{"formula": "H2S on α-cristobalite SiO2(101) with 4.9 Si-CH3/nm²", "case": "non-dissociative adsorption, θ = 0.61 nm⁻²", "xc": "CCSD(T)-corrected RPA+rSE//r²SCAN+rVV10", "remark": "not checked against measurements", "adsorption energy E_ads (negative = exothermic) [eV]": -0.21}